r2SCAN+rVV10 gives AgHg2InTe4 (I-42m) a surface energy of the most stable (001) termination of 0.231 J/m².
r2SCAN+rVV10 gives Ba5In2Sb6 (Pbam) a G-modulus of 22 GPa and a Young's modulus (Y) of 54 GPa.
r²SCAN predicts that NiRh8 (I4/mmm) has a largest local moment of 0.76 μB, a J_s of 0.00 T, an absolute spin polarisation at the Fermi level of 0.00 % and an energy of the lowest non-ferromagnetic order relative to the ferromagnetic state of -14 meV per magnetic atom.
HSE06 predicts that Ag2CdGeSe4 (I-4) has a theoretical electronic band gap of 1.17 eV.